- Ta7Nb5 [Cmmm, No. 65], substitutional vanadium impurity at the niobium site (site 3 of 3), substitution level 1/10: r2SCAN+SOC DOS within ~0.4 eV of EF 1.343 states/eV per atom
- Mn3As [P21/m], Pb substituting for As, 1 in 8: DFT (r2SCAN) (remark: doubtful: the cells may be in different spin or electronic states, so their differences needn't come from the stated change) DOS within ~0.4 eV of EF 0.560 states/eV per atom, spin polarization near EF -45.05 %, total magnetic moment per cell 26.69 μB
- ZnGa2Se4 [Fd-3m]: GW (G0W0 from HSE06) calculated Eg 1.60 eV [measured: ZnGa2Se4 (phase not stated): band gap = 2.2 eV (298 K, approximate; structure uncertain)]
- CsLiZrF6 [P312]: DFT-PBEsol second-order elastic constant C13 14.41 GPa, second-order elastic constant C33 34.33 GPa, second-order elastic constant C44 10.36 GPa, polycrystalline Poisson's ratio ν (Hill average) 0.312, longitudinal sound velocity vl (polycrystalline) 3.271 km/s, transverse sound velocity vt of the polycrystalline aggregate 1.710 km/s
- Fr2MgS2 [Ibam, No. 72]: DFT-PBEsol heat of formation -1.25 eV atom⁻¹
- CuS2C2O6F6 [P-1], sheet, 2 layers: r2SCAN+D4 (remark: doubtful) electron band mass 3.62 m0
- TaCo2Al [Fm-3m], (110) surface, 6.2 Å film: EAM (force field) surface energy per unit area 1.61 J m-2
- Hf5NbRu6 [Immm, No. 71], neutral V_Hf center (site 2 of 3), relative to the pure elements, supercell of 24 atoms: SevenNet-l3i5 (machine-learned potential) defect formation energy 2.53 eV
- As2Se3 [C2/m, No. 12], Ti_As center (6-fold site), 12.5% Ti-doped: DFT (LDA) (remark: doubtful) total magnetic moment per cell 0.000 μB, max. atomic spin moment ms 0.000 μB
- Fe2Co3Pd3 [P3m1]: DFT (r2SCAN) heat of formation -0.02 eV atom⁻¹
- Pt2Al3 [P-3m1, No. 164], Zr_Pt center, substitution level 1/18: DFT-PBEsol DOS within ~0.4 eV of EF 0.267 states/eV per atom
- Cs2HgClBr3 [Immm, No. 71], neutral Hg_i center, relative to the pure elements, supercell of 35 atoms: hybrid DFT (HSE06) (remark: doubtful: it includes the strain energy of another functional's geometry) defect formation energy 0.61 eV
- Ti2SiAs3 [P-4m2, No. 115], neutral V_Si center, periodic cell with 24 atoms: DFT (r2SCAN) DOS within ~0.4 eV of EF 0.338 states/eV per atom
- TeOF2 [Pca21]: rVV10 a-axis lattice constant 5.722 Å, b-axis length 7.762 Å, lattice constant c 5.829 Å
- K2PtCl6-type Rb2ZrCl6, neutral V_Zr center, periodic cell with 36 atoms: DFT-PBEsol (remark: doubtful: the cell isn't fully relaxed) total magnetic moment per cell 4 μB, max. atomic spin moment ms 0.598 μB
- Sr6Pt2Pd, film, in (10-10) orientation,, about 13 Å thick, orientation given in the ordered crystal's axes, with nickel in place of the outermost platinum: DFT-PBEsol mean distance to the closest neighbouring atom 2.905 Å, thickness between the outermost atoms 10.37 Å, nearest-neighbour separation between a substitutional atom and the host film 2.835 Å
- Ti8CN4 [P-4m2, No. 115], Hf_Ti center (site 4 of 4), substitution level 1/16: SCAN+rVV10 DOS within ~0.4 eV of EF 0.495 states/eV per atom
- FrCdP [P4/nmm], (100) surface, 6.7 Å film: mBEEF ionization potential (IP) 3.39 eV
- Ti5MoSe8 [Pm, No. 6], middle pair: GFN1-xTB (tight binding) (remark: doubtful: it includes the strain energy of another functional's geometry) pairwise interaction energy ΔE_int (positive = repulsive) 0.236 eV
- defect chalcopyrite MnGa2Se4, Ge_Ga center (site 2 of 2), 10% Ge-doped: DFT-PBEsol total magnetic moment per cell 24 μB, max. atomic spin moment ms 4.180 μB
- KSrRhH6 [F-43m, No. 216], neutral V_H center, relative to the pure elements, supercell of 36 atoms: DFT (r2SCAN) defect formation energy 1.42 eV
- Cd3SSeTe [P6_3mc, No. 186], (10-10) surface, 11.3 Å slab: hybrid DFT (HSE06) calculated Eg 1.60 eV
- Sc5N4 [R-3m, No. 166]: DFT-PBEsol DOS within ~0.4 eV of EF 0.299 states/eV per atom
- Y6P2Sb3As [Cm, No. 8]: PET-OMAD-S (machine-learned potential) VRH shear modulus G 43.63 GPa, aggregate Young's modulus Y (VRH) 109.1 GPa, maximum zone-centre vibrational frequency of the computational cell 274.0 1/cm, formation energy referenced to the P-3m1 phases of Y3PSb2 and Y3PAs2 8.512 meV atom⁻¹, polycrystalline Poisson's ratio ν (Hill average) 0.250, longitudinal sound velocity vl (polycrystalline) 4.818 km/s
- TaAgS2 [P63/mmc], (10-10) surface, 11.4 Å film: HISS+SOC (remark: doubtful: it includes the strain energy of another functional's geometry) surface energy per unit area 1.14 J m-2
- Mn3Rh2Se8 [C2/m, No. 12], Ir_Rh center, substitution level 1/4: hybrid DFT (HSE06) (remark: not the ground state) total magnetic moment per cell 22 μB, max. atomic spin moment ms 4.575 μB
- Co2Sb3 [R-3c, No. 167]: DFT-PBEsol (remark: doubtful: the average over energy may be far from the value at the Fermi level itself, and can even change the other way) DOS within ~0.4 eV of EF 0.681 states/eV per atom
- Y2AgSe [Cmcm, No. 63]: hybrid DFT (HSE06) DOS within ~0.2 eV of EF 0.431 states/eV per atom
- K3LaF6 [C2/m], Ti substituting for La, 1 in 4: DD-RSH-CAM calculated gap between the highest occupied and lowest unoccupied levels 8.617 eV, total magnetic moment per cell 1 μB, max. atomic spin moment ms 0.921 μB
- Mg9LaRh3 [P-1], neutral Rh vacancy (next to 10 Mg), 26-atom cell: HSEsol DOS within ~0.4 eV of EF 0.473 states/eV per atom
- Fe5Ge3 [Im-3m, No. 229]: rVV10 DOS within ~0.4 eV of EF 0.812 states/eV per atom, spin polarization near EF 30.11 %, VRH shear modulus G 73.70 GPa, aggregate Young's modulus Y (VRH) 196.4 GPa, second-order elastic constant C11 257.1 GPa, second-order elastic constant C12 164.3 GPa
- Hf2AlGe4 [P-4m2, No. 115], Nb_Hf center, substitution level 1/8: DFT (LDA) (remark: doubtful: it includes the strain energy of another functional's geometry) substitution energy 0.52 eV